{"compound": "non-crystalline In–Ga–Zn oxide with [In]:[Ga]:[Zn] = 2:3:1", "system": "O atom (bonded to 2 Ga and 1 Zn; to 1 In, 2 Ga and 1 Zn without the defect; 3.46 Å from the defect) at interstitial H (charge -1; as a hydroxyl; nearest metals Zn at 2.5 Å, Ga at 2.5 Å, Ga at 2.6 Å, Ga at 2.8 Å and Ga at 3.2 Å)", "method": "r²SCAN", "remark": "such values missed their lab check; a learned potential made the glass; metals trap two of the electrons, and in HSE06 such forms are almost never as stable as charge +1", "nuclear quadrupole coupling constant C_Q of ¹⁷O [MHz]": 4.56, "quadrupolar asymmetry parameter ηQ": 0.07}
{"compound": "amorphous indium zinc oxide with an atomic In:Zn ratio of 1:1", "system": "O atom (bonded to 2 In and 2 Zn; 2.25 Å from the defect) at an O vacancy holding two H (charge +2; as one H on metal and a hydroxyl; the missing O was bonded to 4 In; nearest metals In at 1.9 Å, In at 2.2 Å, In at 2.3 Å, In at 2.3 Å and Zn at 3.5 Å)", "method": "LAK on r²SCAN geometries", "remark": "such values missed their lab check; a learned potential made the glass", "nuclear quadrupole coupling constant C_Q of ¹⁷O [MHz]": 4.34}
{"compound": "amorphous indium gallium oxide with an atomic In:Ga ratio of 3:1", "system": "O atom (bonded to 4 In; 3.86 Å from the defect) at an O vacancy holding one H (charge -1; as H on metal; the missing O was bonded to 1 In and 2 Ga; nearest metals Ga at 1.8 Å, In at 2.0 Å, Ga at 2.7 Å, Ga at 3.0 Å and Ga at 3.5 Å)", "method": "LAK on r²SCAN geometries", "remark": "such values missed their lab check; a learned potential made the glass; it may ionize in a larger cell; metals trap two of the electrons, and in HSE06 such forms are almost never as stable as charge +1; the sign means little, as η is near 1", "nuclear quadrupole coupling constant C_Q of ¹⁷O [MHz]": 1.12}
{"compound": "non-crystalline In–Ga–Zn oxide with [In]:[Ga]:[Zn] = 2:2:1", "system": "O atom (neighbours Ga at 1.91 Å (which has 5 O), Ga at 1.91 Å (5 O), In at 2.08 Å (5 O); 2.5 Å from the defect) at interstitial H (charge -1; as H on metal; nearest metals Ga at 1.6 Å, In at 1.9 Å, Ga at 2.7 Å, Zn at 3.1 Å and Ga at 3.2 Å)", "method": "r²SCAN", "remark": "such values missed their lab check; a learned potential made the glass; usually not the lowest form at this charge", "nuclear quadrupole coupling constant C_Q of ¹⁷O [MHz]": 3.34, "quadrupolar asymmetry parameter ηQ": 0.53}
{"compound": "non-crystalline InGaZnO4 formed by cooling at 270 kelvin per picosecond", "system": "O atom (bonded to 1 In and 3 Zn; 3.99 Å from the defect) at an O vacancy holding one H (charge -1; as H on metal; the missing O was bonded to 1 In and 3 Zn; nearest metals In at 1.6 Å, In at 1.8 Å, Zn at 2.0 Å, Zn at 3.6 Å and In at 3.9 Å)", "method": "r²SCAN", "remark": "such values missed their lab check; a learned potential made the glass; metals trap two of the electrons, and in HSE06 such forms are almost never as stable as charge +1; includes a lasting rearrangement of the glass", "nuclear quadrupole coupling constant C_Q of ¹⁷O [MHz]": 2.10, "quadrupolar asymmetry parameter ηQ": 0.03}
{"compound": "amorphous In-Ga-Zn oxide (In:Ga:Zn = 4:1:1)", "system": "O atom (neighbours In at 2.14 Å (which has 5 O), In at 2.18 Å (5 O), In at 2.22 Å (4 O), In at 2.23 Å (5 O); 2.48 Å from the defect) at an O vacancy (charge 0; the missing O was bonded to 3 In; nearest metals In at 1.5 Å, In at 1.9 Å, In at 2.9 Å, In at 3.5 Å and In at 3.7 Å)", "method": "HSE06 on r²SCAN geometries", "remark": "such values missed their lab check; a learned potential made the glass; the structure isn't a minimum in HSE06; the sign means little, as η is near 1", "nuclear quadrupole coupling constant C_Q of ¹⁷O [MHz]": 1.13, "quadrupolar asymmetry parameter ηQ": 0.95}
{"compound": "non-crystalline In–Ga–Zn oxide with [In]:[Ga]:[Zn] = 2:1:2", "system": "O atom (bonded to 1 In and 2 Zn at 1.89 to 2.08 Å), no defects, quench #1", "method": "r²SCAN with semicore states", "remark": "such values missed their lab check; a learned potential made the glass", "nuclear quadrupole coupling constant C_Q of ¹⁷O [MHz]": 4.54}
{"compound": "non-crystalline In–Ga–Zn oxide with [In]:[Ga]:[Zn] = 1:1:4", "system": "O atom (bonded to 1 Ga and 2 Zn at 1.81 to 2.03 Å), no defects, quench #1", "method": "r²SCAN with semicore states", "remark": "such values missed their lab check; a learned potential made the glass", "nuclear quadrupole coupling constant C_Q of ¹⁷O [MHz]": 3.86}